Within ωB97M-V//ωB97X-D3(BJ), gaseous YCp2 (name: bis(cyclopentadienyl)yttrium) (remark: spin-contaminated) is found to have a Y 4d share of the extra electron's orbital in the relaxed anion of 20 %, a share of the extra electron's orbital in the relaxed anion that lies outside the free atoms' occupied shells of 25 % and a root-mean-square radius of the extra electron's orbital in the relaxed anion of 3.1 Å.